Computed values

We ran r²SCAN on BeZnTe2 (Pmn21) and found that its mean atomic volume is 25.5 A^3/atom.